Q: What does optB88-vdW//rev-vdW-DF2 give for Si3H8 adsorbed on Si-terminated TaSi2(10-12) precovered with 7.9 Cl per nm² (1.53 nm² cell) (remark: the same calculation in rev-vdW-DF2 missed its lab check on clean surfaces; the surface itself rearranges; the layer rearranges into a lower form than its reference; an adsorbed state may be short-lived; it may split as it lands; may include a further rebuilding of the surface)?
A: The energy of adsorption (negative = exothermic) is -0.56 eV.

Q: What does HSE06 give for Sr on La's site next to a vacancy of O in hexagonal La2O3 in P-3m1 (charge 0, spin 1/2, on the O site with 6 La at a mean 2.73 Å, about Cs symmetry, nucleus: La with 6 O at 2.30 to 2.72 Å, with the most spin) (remark: the isotropic part lacks core polarization)?
A: The principal ¹³⁹La hyperfine coupling of smallest magnitude is 117 MHz, the middle eigenvalue of the ¹³⁹La hyperfine interaction tensor (ordered by absolute value) is 118 MHz and the largest-magnitude principal value of the ¹³⁹La hyperfine tensor is 187 MHz.

Task: estimate the ωB97M-V//r2SCAN+rVV10 result for the reaction Zr* + 4 F* + 2 CH3COOH(g) → Zr vacancy + ZrF2(CH3COO)2(g) + 2 HF(g) at a top Zr atom (originally bonded to 6 F; already out on the surface, 6.4 Å from its lattice site) on fluorinated monoclinic ZrO2(-111), with 18.0 F per nm² (in a rebuilt form of the surface, 1.33 nm² cell) (remark: r2SCAN+rVV10 missed its lab check on which materials etch; the surface has many rebuilt forms, and lower ones may exist; the surface is metastable, as it has a lower form).
Answer: total reaction energy per atom removed 2.66 eV

Q: What does HSE06 give for a nearest-neighbor Cd_Ga–V_P pair in GaP (lowest-energy structure taken separately for each charge) (remark: the spin is unsure; not checked against measurements)?
A: The double acceptor level (−/2−) above Ev is 1.65 eV, the pressure coefficient of the (-1/-2) charge transition level with respect to the valence band edge is -9 meV/GPa and the pressure coefficient of EC − ε(-1/-2) is -11 meV/GPa.

Q: What does r2SCAN ΔSCF on HSE06+D3(BJ) geometries give for an O atom (bonded to 1 H at 0.97 Å and 2 Al at 1.78 to 2.04 Å; 0.0 Å from the defect's centre; 1.7 Å into the amorphous Al2O3 from the interface) at an O dangling bond (backed by one Al) (charge -1; 1.7 Å into the amorphous Al2O3 from the interface) in a stack of amorphous Al2O3 on monolayer WSe2 (remark: atoms' shifts narrowly missed their lab check; one small model of the interface; includes a wider rearrangement of the stack; a bond of the stack has broken; the defect has rebonded away from its first site)?
A: The O 1s chemical shift relative to the same atom in the absence of the defect is 0.36 eV.

Q: What does rev-vdW-DF2 give for the band of the umbrella of CH3 bonded to Si (3 modes per cell) at the reacting site after the step SiMe3(NMe2) → SiMe3* + NMe2* on clean InP(110) (A_cell = 1.5 nm²) (remark: the product may have lower forms)?
A: The intensity-weighted ⟨ν̃_harm⟩ is 1211 cm^-1.

Q: What does r2SCAN give for an In atom (bonded to 5 O; 3.22 Å from the defect) at interstitial H (charge +1; as a hydroxyl; nearest metals Ga at 2.3 Å, Zn at 2.5 Å, In at 2.6 Å, Ga at 3.0 Å and In at 3.2 Å) in amorphous In-Ga-Zn oxide (In:Ga:Zn = 2:3:1) (remark: not checked against measurements; a learned potential made the glass; without the cell's charged background, about 0.2 eV higher per unit of positive charge; with the core hole its sign may differ)?
A: The initial-state In 1s core-level shift (CLS) from the mean In binding energy in the defect-free film is 0.35 eV and the initial-state contribution to the In 1s binding energy shift, referenced to the same atom with no defect present is 0.16 eV.

Task: estimate the rev-vdW-DF2 result for the transition state for diffusion of B into the Ru(10-10) surface (1.4 B atoms/nm², between its most stable site up to 2.15 Å deep and that 2.15 to 4.3 Å deep).
Answer: vertical position of B above the clean surface's outermost atoms -2.55 angstrom, shortest B–Ru distance 1.85 angstrom and Bader effective charge of B 0.54 e

Q: What does r2SCAN molecular dynamics give for one impact of a neutral 25 eV He atom on fluorinated monoclinic HfO2(-111), with 18.3 F per nm² (incident along the normal, on a line that passes 1.14 Å from F 1.0 Å above the top and 1.30 Å from Hf 0.5 Å below the top, slab at 0 K, depths below the host's highest atom, negative above it) (remark: the total energy wasn't well conserved; one trajectory, not a mean)?
A: The rise in potential energy 12.3 fs into the simulation is 4.57 eV, the rise in potential energy 14.4 fs into the simulation is 4.54 eV, the rise in potential energy 34.6 fs into the simulation is 16.81 eV, the rise in potential energy 43.3 fs into the simulation is 9.79 eV, the rise in potential energy 107.4 fs into the simulation is 11.55 eV and the rise in potential energy 182.8 fs into the simulation is 9.51 eV.

Task: estimate the HSE06 ΔSCF on r2SCAN+rVV10 geometries result for a Zn atom (in C2H5Zn; bonded to C, and to 2 O of the surface) of the adsorbed product of the step O-H* + ZnEt2 → O-ZnEt* + C2H6 on dimerized Ge(100) (2×1) fully covered by OH/H pairs, one per dimer, with the OH groups in line along one side of the row (adsorbate coverage of 0.78 per nm²) (remark: not checked against measurements; the product may have lower forms).
Answer: Zn 2p3/2 BE shift referenced to Zn bonded to 2 C in the free diethylzinc molecule -1.75 eV

Q: What does ωB97M-V/C-PCM//B3LYP-D4 give for the aqueous cleavage of the Si-C bond of Si(OH)F2-CH2SiH3 (a cluster model of SiC or SiCO) by HF with H3O⁺ (explicit solvation by 3 extra waters, 1 molar etchant in preassociated form, associative channel) (remark: this method missed its lab check; the change with temperature is unreliable)?
A: The log10 of the Eyring rate constant per bond (s⁻¹) at 80 °C and 1 M preassociated etchant is -10.6.

Q: What does optB88-vdW//rev-vdW-DF2 give for AlH(EtCp) adsorbed on Al/Ru-terminated RuAl(110) (remark: the same calculation in rev-vdW-DF2 missed its lab check; an adsorbate's ring lies on the surface, and has nearly left its metal; some starts fell apart, so it may be short-lived)?
A: The reaction energy of formation from solid aluminum, gaseous CH4 and gaseous H2 is 4.05 eV.

Q: What does r2SCAN on r2SCAN+rVV10 geometries give for intact adsorbed CoCp(CO)2 on hydroxylated monoclinic ZrO2(-111), with 4.5 bridging OH per nm² (coverage 0.75 per nm²)?
A: The adsorbate-induced vacuum level shift relative to the adsorbate-free surface is -0.68 eV.

Q: What does RPBE on PBEsol geometries give for the Lomer edge dislocation in Al in Fm-3m, No. 225 (Burgers vector 1/2⟨110⟩, line along ⟨110⟩, glide plane (001), core structure: compact, dipole array with cores 42 Å apart) (remark: not checked against measurements)?
A: The E/L (core + elastic) is 0.627 eV/Å.

Task: estimate the r2SCAN ΔSCF on r2SCAN+rVV10 geometries result for a surface Ti atom (bonded to 5 O, and to O of the adsorbate; 1.3 Å below the adsorbate-free surface's top heavy atom; one of 2 alike) beside reacted hexafluoroacetylacetone (enol) (split into C5HF6O2 (on Ti) and H (on O)) on bare rutile TiO2(110) (coverage 0.87 per nm²) (remark: its lab check passed, but had no case like this; other products may be lower; less sure for a transition metal in a compound).
Answer: initial-state contribution to the Ti 2p3/2 core-level shift relative to the substrate peak 0.24 eV

Task: estimate the DD-r2SCAN result for Hf on Si's site next to interstitial F in alpha-quartz SiO2 in P3221 (net spin 0 μB at charge +1 and 1 μB at charge 0, in a metastable form at charge +1) (remark: the same atoms are lower as another defect).
Answer: configuration coordinate displacement ΔQ for the +1/0 transition 6.41 amu^½ Å and maximum atomic displacement between charge states +1 and 0 0.95 angstrom